DFT results

Task: estimate the DFT-LDA result for PtPdSi2 (Pmn21) (+0.8% biaxial strain parallel to (001)).
Answer: largest Pt–ligand distance in the first coordination shell 2.884 Å and perpendicular strain ε⊥ along the (001) normal -0.788 %